Simulation summary

When Rh₄YB₄ in P4₂/nmc (r²SCAN geometry) is calculated with r2SCAN + spin-orbit coupling + Boltzmann transport with a constant mean free path (remark: the same calculation in r2SCAN missed its lab check), the ordinary weak-field Hall coefficient at 295 K (negative if electron-like) (field along a) is 0.067 ×10⁻¹⁰ m³/C, the ordinary weak-field Hall coefficient at 295 K (negative if electron-like) (field along c) is -3.49 ×10⁻¹⁰ m³/C and the ordinary weak-field Hall coefficient at 295 K (negative if electron-like) (averaged over directions) is -1.12 ×10⁻¹⁰ m³/C.

When SnHgCa in P6₃mc (r²SCAN geometry) is calculated with PBEsol + Boltzmann transport with a constant relaxation time (remark: the same calculation in r2SCAN missed its lab check on Hall coefficients for a constant mean free path; a component's sign depends on the scattering that is assumed; so anisotropic that a polycrystal's value can lie far from the mean), the ordinary weak-field Hall coefficient at 295 K (negative if electron-like) (field along a) is -1.73 ×10⁻¹⁰ m³/C, the ordinary weak-field Hall coefficient at 295 K (negative if electron-like) (field along c) is -24.2 ×10⁻¹⁰ m³/C and the ordinary weak-field Hall coefficient at 295 K (negative if electron-like) (averaged over directions) is -9.21 ×10⁻¹⁰ m³/C.

When ZnPtSc in Cmcm (r2SCAN cell and atomic positions, with b > c > a) is calculated with LAK + Boltzmann transport with a constant mean free path (remark: the same calculation in r2SCAN missed its lab check; a component's sign depends on the scattering that is assumed), the ordinary weak-field Hall coefficient at 295 K (negative if electron-like) (field along a) is 0.126 ×10⁻¹⁰ m³/C, the ordinary weak-field Hall coefficient at 295 K (negative if electron-like) (field along b) is 0.776 ×10⁻¹⁰ m³/C, the ordinary weak-field Hall coefficient at 295 K (negative if electron-like) (field along c) is 0.287 ×10⁻¹⁰ m³/C and the ordinary weak-field Hall coefficient at 295 K (negative if electron-like) (averaged over directions) is 0.396 ×10⁻¹⁰ m³/C.

We ran LAK + Boltzmann transport with a constant relaxation time on cubic Laves phase Ir₂Y (r²SCAN geometry) (remark: the same calculation in r2SCAN missed its lab check on Hall coefficients for a constant mean free path; the mean Hall coefficient's sign depends on the scattering that is assumed) and found that its ordinary weak-field Hall coefficient at 295 K (negative if electron-like) is -2.08 ×10⁻¹⁰ m³/C.